Computed values

Q: What does r2SCAN give for La₆Au₅Zn (Immm)?
A: The field gradient Vzz (Zn) is -1.07 ×10²¹ V/m², the field gradient's asymmetry (Zn) is 0.57, the quadrupole coupling size (Zn) is 3.16 MHz and the highest NQR line (Zn) is 0.899 MHz.

Q: What does r2SCAN give for Pt₃Bi₂S₂ (C2/m)?
A: The field gradient Vzz (S) is -3.42 ×10²¹ V/m², the field gradient's asymmetry (S) is 0.35, the quadrupole coupling size (S) is 5.74 MHz and the highest NQR line (S) is 2.93 MHz.